Calculated properties

ferroelectric orthorhombic hafnium oxide, interstitial O adjacent to a Si dopant on a Hf site, charge -1, spin 1/2, about C1 symmetry, nucleus: Hf with 8 O at 2.12 to 2.44 Å, 2.26 Å from the atom with the most spin; PBEsol on HSE06 geometries (remark: this charge is never the stable one; the electron may be partly the host's own); atomic spin population (Voronoi partitioning): -0.007 electrons